TaW7 [C2/m, monoclinic] was studied in DFT-r2SCAN, where its shortest distance from W to its first shell of neighbours equals 2.745 Å and its longest distance from W to its first shell of neighbours equals 2.772 Å.

In experiments on La2Al2O6 (R-3c), the formation enthalpy is -3588 kJ/mol (298 K). Within WC, LaAlO3 [P21/m] (remark: doubtful: it includes the strain energy of another functional's geometry) is found to have a formation energy of -3.29 eV per atom.